DFT results

the Nb cluster of 4 atoms on the hydroxylated α-Al$_{2}$O$_{3}$(0001) surface, with 15.3 bridging OH per nm² (lowest-energy structure found, unreacted with the surface) was studied in r²SCAN+rVV10 (remark: this method missed its lab check; may include a change of the surface itself; rests on an intact structure that is metastable against reacting with the surface), where its energy gain per atom on clustering of isolated adatoms (positive if clustering is favorable) equals 2.20 eV, its adatom detachment energy (one atom, final state an isolated adatom) equals 3.56 eV, its per-atom energy with the bulk metal as zero equals 3.09 eV, its per-atom atomization energy of the supported cluster, to free atoms and the bare surface equals 3.67 eV and its reaction energy for dissociation into adsorbed fragments of 2 and 2 atoms equals 3.44 eV.
Within r²SCAN+rVV10, Au_4/F-TiN(111) (full F layer on the next N sites) (lowest-energy structure found, unreacted with the surface) (remark: this method missed its lab check; the intact adatom is only metastable; a larger cell may hold a lower, longer shape; rests on an intact structure that is metastable against reacting with the surface; an idealized termination) is found to have an energy gain per atom on clustering of isolated adatoms (positive if clustering is favorable) of 1.38 eV and an adatom detachment energy (one atom, final state an isolated adatom) of 2.16 eV.
Within PBEsol, W_4 on hydroxylated m-HfO$_{2}$(-111) (2.3 terminal and 2.3 bridging OH groups per nm²) (lowest-energy structure found, unreacted with the surface) (remark: the same calculation in r2SCAN+rVV10 missed its lab check; rests on an intact structure that is metastable against reacting with the surface; a cluster reacted with the surface in this method) is found to have an energy gain per atom on clustering of isolated adatoms (positive if clustering is favorable) of 2.79 eV, a per-atom energy with the bulk metal as zero of 3.46 eV and a per-atom atomization energy of the supported cluster, to free atoms and the bare surface of 5.68 eV.
Ru_3 supported on Ge(100)(2×1)-H, two H per dimer (one on each dimer atom) (putative global minimum, including any reaction with the surface) was studied in PBEsol (remark: the same calculation in r2SCAN+rVV10 missed its lab check; it reacts with the surface, and a lower structure may well be missing), where its energy gain per atom on clustering of isolated adatoms (positive if clustering is favorable) equals 0.37 eV.
Within RPBE, cluster of 5 Bi atoms on Ag(111) (lowest-energy structure found, unreacted with the surface) (remark: the same calculation in r2SCAN+rVV10 missed its lab check) is found to have an energy gain per atom on clustering of isolated adatoms (positive if clustering is favorable) of 0.41 eV, an adatom detachment energy (one atom, final state an isolated adatom) of 0.33 eV, a per-atom atomization energy of the supported cluster, to free atoms and the bare surface of 2.28 eV and a reaction energy for dissociation into adsorbed fragments of 3 and 2 atoms of 0.32 eV.
antimony cluster (n = 4) on a bare WC(0001) substrate with an tungsten-terminated surface (lowest-energy structure found, unreacted with the surface) was studied in RPBE (remark: the same calculation in r2SCAN+rVV10 missed its lab check; a larger cell may hold a lower, longer shape), where its energy gain per atom on clustering of isolated adatoms (positive if clustering is favorable) equals 0.05 eV, its adatom detachment energy (one atom, final state an isolated adatom) equals 0.04 eV, its per-atom atomization energy of the supported cluster, to free atoms and the bare surface equals 3.90 eV and its reaction energy for dissociation into adsorbed fragments of 2 and 2 atoms equals 0.31 eV.
2-atom Ru cluster on α-cristobalite SiO$_{2}$(101) with 4.9 Cl per 100 Å² (lowest-energy structure found, unreacted with the surface) was studied in HSE06+D3(BJ)//r²SCAN+rVV10 (remark: the same calculation in r2SCAN+rVV10 missed its lab check; may include a change of the surface itself; rests on an intact structure that is metastable against reacting with the surface; the flat form may be barely stable, or a saddle; its magnetic state differs between methods), where its energy gain per atom on clustering of isolated adatoms (positive if clustering is favorable) equals 0.62 eV and its adatom detachment energy (one atom, final state an isolated adatom) equals 1.24 eV.
a Pd cluster with 3 atoms on θ-TaN(0001), the next N sites being fully occupied by NH (lowest-energy structure found, unreacted with the surface) was studied in RPBE (remark: the same calculation in r2SCAN+rVV10 missed its lab check; a cluster changed between flat and heaped in this method; an idealized termination; the flat form isn't level), where its energy gain per atom on clustering of isolated adatoms (positive if clustering is favorable) equals 0.90 eV and its per-atom atomization energy of the supported cluster, to free atoms and the bare surface equals 1.24 eV.
an adsorbed silver cluster of 4 atoms on single-layer MoSe$_{2}$ (lowest-energy structure found, unreacted with the surface) was studied in PBEsol (remark: the same calculation in r2SCAN+rVV10 missed its lab check), where its energy gain per atom on clustering of isolated adatoms (positive if clustering is favorable) equals 0.87 eV, its per-atom energy with the bulk metal as zero equals 1.40 eV, its per-atom atomization energy of the supported cluster, to free atoms and the bare surface equals 1.69 eV and its reaction energy for dissociation into adsorbed fragments of 2 and 2 atoms equals 1.32 eV.
a 3-atom Bi cluster on Ru(0001), with a full layer of H in fcc hollows (lowest form found, unreacted with the surface) was studied in RPBE (remark: the same calculation in r2SCAN+rVV10 missed its lab check; includes the adatoms' reaction with the surface's H), where its energy gain per atom on clustering of isolated adatoms (positive if clustering is favorable) equals -0.11 eV and its adatom detachment energy (one atom, final state an isolated adatom) equals -0.20 eV.
Re_3 adsorbed on a 2D h-BN monolayer (lowest-energy structure found, unreacted with the surface) was studied in r²SCAN+rVV10 (remark: this method missed its lab check), where its energy gain per atom on clustering of isolated adatoms (positive if clustering is favorable) equals 2.51 eV, its adatom detachment energy (one atom, final state an isolated adatom) equals 3.86 eV, its per-atom energy with the bulk metal as zero equals 5.23 eV and its per-atom atomization energy of the supported cluster, to free atoms and the bare surface equals 2.73 eV.
cluster of 4 Mn atoms on Ir(111) (lowest-energy structure found, unreacted with the surface) was studied in RPBE (remark: the same calculation in r2SCAN+rVV10 missed its lab check), where its energy gain per atom on clustering of isolated adatoms (positive if clustering is favorable) equals 0.04 eV, its adatom detachment energy (one atom, final state an isolated adatom) equals 0.02 eV, its per-atom atomization energy of the supported cluster, to free atoms and the bare surface equals 3.33 eV and its reaction energy for dissociation into adsorbed fragments of 2 and 2 atoms equals 0.20 eV.
Within r²SCAN+rVV10, a 2-atom Ni cluster on bare CoSi2(111), ending in a Si-Co-Si trilayer (lowest form found, unreacted with the surface) (remark: this method missed its lab check) is found to have an energy gain per atom on clustering of isolated adatoms (positive if clustering is favorable) of -0.89 eV, an adatom detachment energy (one atom, final state an isolated adatom) of -1.79 eV, a per-atom energy with the bulk metal as zero of 0.00 eV and a per-atom atomization energy of the supported cluster, to free atoms and the bare surface of 4.85 eV.